First-principles data

HfTiN2 (P-6m2), neutral B interstitial, 36-atom cell, from the pure elements; PET-OMat-S (machine-learned potential); energy of formation 3.62 eV
La2Pd4CdPb(10-10) (P-3m1), d_slab = 4.0 Å; DFT-PBEsol; surface energy per unit area 1.35 J/m²
rutile TiO2(100) (P4_2/mnm), d_slab = 9.2 Å; DFT-r2SCAN; electron affinity χ 5.18 eV [observed: TiO2 (rutile, P42/mnm): electron affinity 4 eV]
InGaAl2Sb4 (R3m); DFT-PBEsol; single-crystal elastic constant C44 23.20 GPa
Ta2WMoSi8(010) (Cmm2), d_slab = 4.0 Å; DFT-PBE; DOS within ~0.2 eV of EF 0.962 states/eV per atom
MgCd3Zn4O8 (P3m1), neutral Mg antisite on the Zn site (site 2 of 2), 32-atom cell, μi = μi(pure element); SevenNet-l3i5 (machine-learned potential); energy of formation -2.37 eV
Ga6P2AsSb3 (P3m1); DFT-PBEsol; length of lattice vector a 4.115 Å; length of lattice vector c 20.17 Å
GaAl2N2As (P21), (100) surface, 15.5 Å film; PBE+D3(BJ); electron affinity χ 3.74 eV
Al2PAs(11-20) (P3m1), d_slab = 7.8 Å; HSE06@PBE; VBM depth below vacuum 6.09 eV
K2PtSi2(11-20) (P-3m1), d_slab = 8.6 Å; DFT-r2SCAN; VBM depth below vacuum 3.61 eV
Ge3Si3P4As2, sheet; DFT-PBEsol (remark: doubtful); electron affinity χ 3.98 eV
Zn2SSe(11-20) (P3m1), d_slab = 7.9 Å; HSE06@PBE; computed smallest direct gap 3.320 eV
FeI2 (P-3m1), neutral Fe vacancy, 24-atom cell, I-rich; r2SCAN+rVV10 (remark: doubtful: it includes the strain energy of another functional's geometry); energy of formation -1.33 eV
AlN(10-10), d_slab = 16.2 Å; HSE06@PBE; computed smallest direct gap 4.160 eV [observed: bulk AlN (wurtzite, P63mc): band gap 6.02 eV (298 K)]
A15 Cr3Ir, Au dopant on an Ir site, 25% Au substitution; DFT-PBEsol (remark: doubtful); DOS within ~0.4 eV of EF 1.385 states/eV per atom
ferroelectric LiTaO3; DFT (LDA); computed smallest direct gap 3.598 eV [observed: smallest direct gap 4.9 eV (298 K)]